| crystal | space group | case | method | remark | result |
|---|---|---|---|---|---|
| TiB2 (titanium diboride) | P6/mmm, hexagonal | Os in solid solution, chemical potentials bounded by the elemental phases or spontaneous vacancy formation, competing compounds not considered | r2SCAN meta-GGA | not checked against measurements; may not be converged with the cell's size; this route is in doubt | Ti-rich equilibrium activation enthalpy of interstitial diffusion, with its most stable site as the zero of energy 8.19 eV; B-rich equilibrium activation enthalpy of interstitial diffusion, with its most stable site as the zero of energy 11.56 eV |
| TaN (tantalum nitride) | P-62m, hexagonal | V in solid solution, chemical potentials bounded by the elemental phases or spontaneous vacancy formation, competing compounds not considered | RPBE on r2SCAN geometries | not checked against measurements; may not be converged with the cell's size; this route is in doubt | Ta-rich equilibrium activation enthalpy of interstitial diffusion, with its most stable site as the zero of energy 8.33 eV; N-rich equilibrium activation enthalpy of interstitial diffusion, with its most stable site as the zero of energy 10.29 eV |
| HfC (hafnium carbide) | Fm-3m, cubic | Ru in solid solution, chemical potentials bounded by the elemental phases or spontaneous vacancy formation, competing compounds not considered | optB86b-vdW on r2SCAN geometries | not checked against measurements | Hf-rich equilibrium activation enthalpy of interstitial diffusion, with its most stable site as the zero of energy 6.02 eV; C-rich equilibrium activation enthalpy of interstitial diffusion, with its most stable site as the zero of energy 7.43 eV |
| VN (vanadium nitride) | P-6m2, hexagonal | Mg in solid solution, chemical potentials bounded by the elemental phases or spontaneous vacancy formation, competing compounds not considered | PBEsol on r2SCAN geometries | not checked against measurements; a structure wasn't relaxed in its final electronic state | V-rich equilibrium activation enthalpy of interstitial diffusion, with its most stable site as the zero of energy 8.64 eV; N-rich equilibrium activation enthalpy of interstitial diffusion, with its most stable site as the zero of energy 11.39 eV |
| TiN (titanium nitride) | Fm-3m, cubic | Nb in solid solution, chemical potentials bounded by the elemental phases or spontaneous vacancy formation, competing compounds not considered | r2SCAN meta-GGA | not checked against measurements; this route is in doubt | Ti-rich equilibrium activation enthalpy of interstitial diffusion, with its most stable site as the zero of energy 11.56 eV; N-rich equilibrium activation enthalpy of interstitial diffusion, with its most stable site as the zero of energy 13.78 eV |
| MoP | P-6m2 | dissolved Mg, rich limits set by the pure elements or spontaneous vacancies, ignoring other compounds | PBEsol on r2SCAN geometries | not checked against measurements | Mo-rich equilibrium activation enthalpy of interstitial diffusion, with its most stable site as the zero of energy 5.18 eV; P-rich equilibrium activation enthalpy of interstitial diffusion, with its most stable site as the zero of energy 6.70 eV |